First-principles data

Compound	Symmetry	Functional	Result
ZnAl$_{2}$TeSe$_{3}$	No. 1	r2SCAN+rVV10	K$_{0}$ 44 GPa
Zr$_{3}$RhPtAuZn$_{3}$	No. 174	DFT-r2SCAN	ε$_{1}$ at 633 nm 4.4; ε$_{2}$ at 633 nm 28